Simulation summary

| Formula | Case | Method | Remark | Molecular adsorption energy (negative if bound) [eV] |
|---|---|---|---|---|
| pristine (100) surface of TiN | tetrakis(dimethylamido)molybdenum adsorbed on a full inhibitor layer of acetic acid (bound by AcOH → C2H3O2* + ½ H2; 5.6 per nm²), less one molecule per cell,, 1.78 nm² cell | optB88-vdW//r2SCAN+rVV10 | not checked against measurements; its electronic state is in doubt | -1.32 |
| bare Ru(0001) | (ethylcyclopentadienyl)(pyrrolyl)ruthenium adsorbed on a full inhibitor layer of acetylacetone (enol) (bound by Hacac → C5H7O2* + ½ H2; 2.5 per nm²), less one molecule per cell,, 1.57 nm² cell | r2SCAN+rVV10 | not checked against measurements | -1.40 |
| amorphous Si3N4 with 4.3 NH2 and 4.3 NH per 100 Å² of surface | SiH4 adsorbed, 1.16 nm² cell | rev-vdW-DF2//r2SCAN+rVV10 | not checked against measurements; one patch of a glass that a learned potential made; the slab has a lower form | -0.35 |
| a-TiO2 (4.1 OH/nm²) | H2 adsorbed on a full inhibitor layer of acetylacetone (enol) (bound by Hacac + OH* → C5H7O2* + H2O; 2.0 per nm²), 1.46 nm² cell | r2SCAN+rVV10 | this method missed its lab check on layers' densities and losses; one patch of a glass that a learned potential made | -0.13 |
| a-HfO2 (6.7 OH/nm²) bearing O-MoO2Cl* from O-H* + MoO2Cl2 → O-MoO2Cl* + HCl | H2 adsorbed, 1.19 nm² cell | rev-vdW-DF2//r2SCAN+rVV10 | not checked against measurements; one patch of a glass that a learned potential made | -0.09 |
| pristine Mo(110) | bis(ethylbenzene)molybdenum adsorbed on a full inhibitor layer of butylphosphonic acid (bound by BuPO3H2 → PC4H10O3* + ½ H2; 5.9 per nm²), 1.54 nm² cell | optB88-vdW//r2SCAN+rVV10 | not checked against measurements | -0.70 |
| a-Al2O3 (7.2 OH/nm²) | MoO2Cl2 adsorbed on a full inhibitor layer of isopropanol (bound by iPrOH + OH* → C3H7O* + H2O; 3.6 per nm²), 1.11 nm² cell | HSE06-D3(BJ)//r2SCAN+rVV10 | not checked against measurements; one patch of a glass that a learned potential made; the slab has a lower form | -0.57 |
| pristine W(110) | tetrakis(dimethylamido)titanium adsorbed, 1.13 nm² cell | optB88-vdW//r2SCAN+rVV10 | not checked against measurements | -3.23 |
| amorphous SiO2 with 4.1 OH per nm² | MoF6 adsorbed on a full inhibitor layer of acetylacetone (enol) (bound by Hacac → C5H7O2* + H*; 0.7 per nm²), 1.45 nm² cell | r2SCAN+rVV10 | not checked against measurements; one patch of a glass that a learned potential made; the slab has a lower form | -0.73 |
| hydroxylated monoclinic ZrO2(-111), with 4.5 bridging OH per nm², carrying the product of O-H* + MoO2Cl2 → O-MoO2Cl* + HCl | H2 adsorbed, 1.33 nm² cell | rev-vdW-DF2//r2SCAN+rVV10 | not checked against measurements; the precursor's own reaction is doubtful | -0.15 |
| amorphous Ta2O5 with 4.7 OH per nm² | MoCl5 adsorbed on a full inhibitor layer of aniline (bound by aniline + OH* → C6H6N* + H2O; 3.9 per nm²), 1.27 nm² cell | rev-vdW-DF2//r2SCAN+rVV10 | not checked against measurements; its electronic state is in doubt; one patch of a glass that a learned potential made; the adsorbed precursor is ionized, so this holds only at about one per cell; the slab has a lower form | -0.69 |
| bare Co(0001) | tetrakis(dimethylamido)hafnium adsorbed on a full inhibitor layer of acetylacetone (enol) (bound by Hacac → C5H7O2* + ½ H2; 2.7 per nm²), less one molecule per cell,, 1.47 nm² cell | r2SCAN+rVV10 | not checked against measurements | -0.73 |
| (2×1)-reconstructed Si(100) with each dimer capped by one NH2 and one H (NH2 groups all on the same side of the row) | (dimethylamino)trimethylsilane adsorbed, 1.18 nm² cell | HSE06-D3(BJ)//r2SCAN+rVV10 | not checked against measurements | -0.61 |
| pristine Cu(111) | RuO4 adsorbed on a full inhibitor layer of butylamine (bound by BuNH2 → C4H10N* + ½ H2; 6.1 per nm²), less one molecule per cell,, 1.48 nm² cell | rev-vdW-DF2//r2SCAN+rVV10 | not checked against measurements | -2.62 |
| bare C54 TiSi2(001) surface | tricarbonyl(trimethylenemethane)ruthenium adsorbed on a full inhibitor layer of aniline (bound by aniline → C6H6N* + H*; 4.5 per nm²), less one molecule per cell,, 1.57 nm² cell | rev-vdW-DF2//r2SCAN+rVV10 | not checked against measurements; the slab has a lower form | -0.57 |